Calculated properties

binary-encounter-Bethe (BEB) theory on G0W0 levels//ωB97X-D3(BJ) predicts that gaseous WOCl4(OMe2) (name: tetrachloro(dimethyl ether)oxotungsten) (remark: not checked against measurements) has an electron-impact total ionization cross section (TICS) at 12 eV of 0.437 Å², an electron-impact total ionization cross section (TICS) at 15 eV of 3.36 Å², an electron-impact total ionization cross section (TICS) at 20 eV of 9.72 Å², an electron-impact total ionization cross section (TICS) at 30 eV of 18.6 Å², an electron-impact total ionization cross section (TICS) at 50 eV of 25.9 Å² and an electron-impact total ionization cross section (TICS) at 70 eV of 27.4 Å². optB88-vdW//rev-vdW-DF2 gives CH3 on Si-terminated tetragonal MoSi2(112) with 2.4 (CH3)3CN nm⁻² preadsorbed (1.65 nm² cell) (remark: the same calculation in rev-vdW-DF2 missed its lab check on clean surfaces) an Ead (negative = bound) of -2.51 eV. DFT-PBEsol predicts that the (5 5 -1) surface of Ir (Fm-3m) (unreconstructed, vicinal to (110)) (remark: not checked against measurements) has a γ_surf of 3.2 J/m2. LAK on r2SCAN geometries predicts that an O atom (bonded to 4 Zn; 1.91 Å from the defect) at interstitial H (charge +1; as a hydroxyl; nearest metals Zn at 2.4 Å, Zn at 2.5 Å, Zn at 2.6 Å, Zn at 2.8 Å and Zn at 2.8 Å) in amorphous GaZnO_x (Ga/Zn = 1/5) (remark: such values missed their lab check; a learned potential made the glass) has a ¹⁷O quadrupole coupling constant (C_Q) of 4.04 MHz. RPBE on r2SCAN geometries gives interstitial V in amorphous ZrB2 (relaxed from the largest voids, mean over sites) (remark: not checked against measurements; a learned potential made the glass) a solution energy with bulk vanadium as the reference state of 0.20 eV. LAK on r2SCAN geometries predicts that GaAlAs2 (P-4m2) with Te on 6.25% of the As sites (1.4×10²¹ cm⁻³) (ordered alloy, periodic array of neutral dopants, at the undoped r2SCAN lattice, no spin-orbit coupling) (remark: not checked against measurements) has a band velocity at the Fermi surface normalized to the undoped band's (corrected for the dopant array's band folding) of 0.99, a spectral weight of the unfolded band at the Fermi surface of 98 %, a site-projected band weight on Te (Fermi surface) of 4.4 % and a projected weight of the undoped band on the atom to be replaced, at the Fermi surface of 2.5 %. r2SCAN on HSE06 geometries gives Ca on Al's site next to interstitial Cu in α-Al2O3 (R-3c) (charge -1, spin 1/2, about C3 symmetry, nucleus: O with 4 Al at 1.80 to 2.00 Å, 4.42 Å from the atom with the most spin, mean of 3 alike) (remark: this charge is never the stable one) a Voronoi spin population of the atom of 0.005 electrons. TASK gives near-interfacial V_O in an amorphous ZrO2/SiO2 bilayer, both layers amorphous (5.6 Å into the amorphous SiO2 from interface 2, at a site bonded to 2 Si) (remark: one site in one model; includes a wider rearrangement of the stack; not converged with the cell's size; the same calculation in HSE06 missed its lab check) a (+2/0) charge transition level above the a-ZrO2 VBM of 2.38 eV. r2SCAN with HSE06 band edges gives a rhodium dopant on a titanium site (RhTi) in tetragonal TiPbO3 (remark: less sure for a partly filled d or f shell; a charge may not be stable; a lower state may be missing; the host's gap is unsure) a (2-/3-) thermodynamic transition level above the valence band edge of 2.80 eV and a (2-/3-) thermodynamic transition level below the conduction band edge of 0.25 eV. r2SCAN molecular dynamics gives one impact of a neutral 25 eV H atom on single layer of WS2 (incident along the normal, on a line that passes 0.49 Å from S at the top and 1.42 Å from W 1.6 Å below the top, slab at 0 K, depths below the host's highest atom, negative above it) (remark: the pseudopotentials make the closest collision's repulsion too low; one trajectory, not a mean) a total kinetic energy of the slab atoms after 6.1 fs of 1.10 eV, a total kinetic energy of the slab atoms after 7.4 fs of 1.77 eV, a total kinetic energy of the slab atoms after 12.5 fs of 6.82 eV, a total kinetic energy of the slab atoms after 19.3 fs of 6.79 eV, a total kinetic energy of the slab atoms after 26.6 fs of 4.50 eV and a total kinetic energy of the slab atoms after 32.6 fs of 3.36 eV. r2SCAN+rVV10 predicts that an O atom (in C5O5W; bonded to C; O-C 1.14 Å; one of 2 alike) of the adsorbed product of the step W(CO)6 → W(CO)5* + CO on hydroxylated monoclinic HfO2(-111), with 2.3 terminal OH and 2.3 bridging OH per nm² (coverage 0.76 per nm²) (remark: the product may have lower forms) has a height h above the top non-H atom of the adsorbate-free slab of 2.4 angstrom. DD-RSH-CAM gives a tin dopant on a phosphorus site (SnP) in ordered Ga0.25Al0.75P (P-43m) (an ordered alloy) (remark: this method missed its lab check on levels) a FWHM at 300 K of the luminescence from electron capture by a centre of charge 0 of 0.32 eV. hybrid DFT (HSE06) gives interstitial Ta in As2Se3 (C2/m) (remark: a lower state may be missing; the guest may have taken a host atom's site; a charge may not be stable; a further charge may be stable; this method missed its lab check) a most positive thermodynamically stable charge state of 5 e. HSE06 (partly with r2SCAN force constants) + T-matrix and Boltzmann transport predicts that arsenic at an interstitial site (As_i) in zinc-blende BP (charge +1, no free-carrier scattering, 1e20 defects/cm³) (remark: the same calculation in r2SCAN missed its lab check on dopants that give free carriers; from a small supercell, whose images affect the defect strongly) has a lattice thermal conductivity at 300 K with a boundary scattering length of 20 nm of 25.1 W m-1 K-1, a lattice thermal conductivity at 300 K with a boundary scattering length of 100 nm of 49.4 W m-1 K-1 and a lattice thermal conductivity at 300 K with a boundary scattering length of 1000 nm of 71.8 W m-1 K-1. r2SCAN+rVV10//rev-vdW-DF2 predicts that *AlH(CH3)2 decomposition to *AlH(CH3) + *CH3 over the Al-terminated (110) facet of Al3Ti already covered by 10.0 Cl adatoms per nm² (1.4 nm² cell) (remark: this method puts whole depositions too far uphill; the surface itself rearranges; an adsorbed state may be short-lived; the layer rearranges into a lower form than its reference; the layer has a lower arrangement that the search missed; may include a further rebuilding of the surface) has an energy of reaction with all species adsorbed separately of 1.14 eV. HSE06-D3(BJ)//r2SCAN+rVV10 with a ωB97M-V cluster correction gives the reaction O-MoCl4* + H2O2 → O-MoCl3(OOH)* + HCl (co-reactant's ligand exchange; following O-H* + MoCl5 → O-MoCl4* + HCl; the grafted Mo is bonded to one O of the surface) on OH-terminated α-cristobalite SiO2(101), 4.9 single SiOH/nm² (1.63 nm² cell) (remark: r2SCAN+rVV10 missed its lab check on barriers; a lower path may exist; the saddle may be that of another motion) a ΔE‡ (from the adsorbed state) of 0.97 eV and an ETS − E(separated reactants) of -0.01 eV. r2SCAN on a learned potential's geometries gives an additional Br atom in a-Ta36Si14N50 (mean over cells) (remark: a learned potential made the glass; too high, as those sites weren't relaxed in DFT) a median excess energy of the other sites over the most stable one of 4.40 eV. HISS predicts that an iron dopant on a zinc site (FeZn) in wurtzite ZnO (net spin 5 μB at charge +1 and 4 μB at charge 0) (remark: such barriers missed their lab check, and real ones can be far lower) has a classical barrier to electron trapping by the defect in charge state +1, from configuration-coordinate curves of 0.01 eV, a Marcus electron-capture barrier, q = +1 of 0.01 eV, a ΔEb for hole capture, q = 0 (classical, from potential energy curves along the configuration coordinate) of 0.62 eV and a hole capture barrier from Marcus theory (initial charge state 0) of 0.60 eV. HSE06-D3//r2SCAN+rVV10 gives W(CO)6 adsorbed on silicon (100)-(2×1) terminated with one F per dimer atom (coverage 0.85 per nm², intact) (remark: not checked against measurements) an energy of adsorption, negative when adsorption is favorable of -0.67 eV. HSE06 ΔSCF predicts that an added F atom (bonded to 1 Si at 1.66 Å and 2 La at 2.67 to 2.68 Å; at the SiO2/HfO2 interface nearest the channel's upper face) at an O vacancy with added F (charge +1; at the SiO2/HfO2 interface nearest the channel's upper face) in a stack of HfO2/SiO2/Si(001) stack with La doping in the dielectric (remark: atoms' shifts narrowly missed their lab check; one small model of the interface) has a Si-VBM-referenced F 1s binding energy Eb with single-line calibration to experiment of 687.62 eV. LAK on r2SCAN geometries gives an O atom (bonded to 1 In, 1 Ga and 2 Zn; 3.21 Å from the defect) at interstitial H (charge -1; as a hydroxyl; nearest metals Zn at 2.4 Å, Zn at 2.6 Å, Ga at 2.7 Å, In at 2.7 Å and In at 3.0 Å) in amorphous In-Ga-Zn oxide (In:Ga:Zn = 3:2:1) (remark: such values missed their lab check; a learned potential made the glass; metals trap two of the electrons, and in HSE06 such forms are almost never as stable as charge +1; includes a lasting rearrangement of the glass) a ¹⁷O quadrupole coupling constant (C_Q) of -3.92 MHz. RPBE predicts that Sn on the Ni site at the Σ3 (111)[1-10] symmetric tilt grain boundary of CsCl-type NiAl (1.76 solute atoms per nm²) (remark: not checked against measurements) has a lowest segregation energy relative to the same kind of site in bulk NiAl (negative if bound) of -1.23 eV. PBEsol ΔSCF on r2SCAN+rVV10 geometries predicts that a Hf atom (bonded to 4 F, and to 2 N of the surface) of intact adsorbed HfF4 on a-Si2N2O carrying 1.7 NH2, 3.4 OH and 3.4 NH groups per square nanometre (coverage 0.85 per nm²) (remark: not checked against measurements; one small patch, and a learned potential made the glass; the surface is metastable, as it has a lower form; less sure for a transition metal in a compound) has a Hf 4f7/2 binding energy shift relative to Hf bonded to 4 F in gas-phase HfF4 of -3.01 eV. PBEsol at r2SCAN's lattice predicts that the oxygen-vacancy pair (ON–VN) in wurtzite AlN (P63mc) (charge -2, Cs symmetry) has a mean O–Al distance (defect O to 2 Al neighbours) of 1.815 angstrom.